a KGdS2(10-11) slab (space group No. 166) (top layer a half layer of K, then S, from the bulk band edges) was studied in HSE06 hybrid DFT, where its ionisation energy equals 5.11 eV.
a Rb2Mn3O4(1 1 0) slab (space group No. 15) (top layer Rb, then O, from the bulk band edges) was studied in HSE06 hybrid DFT, where its ionisation energy equals 2.39 eV.
The (001) surface of AlTa2O6 (space group P42/mnm) (ending in TaO2 over AlO2, from the bulk band edges) was studied in r2SCAN meta-GGA, where its ionisation energy equals 5.11 eV.
a cubic rubidium nickel fluoride(2 1 0) slab (space group No. 221) (top layer 0.5 F (out of NiF2), then RbF0.5 (out of RbF) and NiF2, from the bulk band edges) was studied in HSE06 hybrid DFT, where its ionisation energy equals 7.60 eV.